According to r²SCAN+U, triclinic Li₅Cr₂V₃O₁₀ [P1̄] has a free path beyond which half of the heat is carried at 300 K by the Boltzmann equation in r2SCAN+U of 37.4 nm and a share of the heat-carrying phonons' scattering that is by four-phonon collisions at 300 K by the Boltzmann equation in r2SCAN+U of 5.4 %.

At the r²SCAN+U level, monoclinic FeTi₂O₂(PO₄)₂ [P2₁/c] shows a free path beyond which half of the heat is carried at 300 K by the Boltzmann equation in r2SCAN+U of 14.1 nm and a share of the heat-carrying phonons' scattering that is by four-phonon collisions at 300 K by the Boltzmann equation in r2SCAN+U of 8.8 %.

According to r²SCAN+U, rhombohedral LaCr₃(BO₃)₄ [R32] has a free path beyond which half of the heat is carried at 300 K by the Boltzmann equation in r2SCAN+U of 21.4 nm, a share of the heat-carrying phonons' scattering that is by four-phonon collisions at 300 K by the Boltzmann equation in r2SCAN+U of 13.7 % and a rise in the lattice thermal conductivity in r2SCAN+U at 300 K with one isotope of each element of 0.6 %.